Computed values

Task: estimate the PBEsol result for rock-salt GaN co-doped with 12.5 at.% Li and 25 at.% Si (cation basis) (relaxed lattice parameters and positions (zero stress), one Ga₃₀Si₁₂Li₆N₄₈ SQS, no configurational averaging) (remark: the same calculation in r2SCAN+rVV10 missed its lab check).
Answer: total energy relative to the wurtzite structure 605.7 meV per formula unit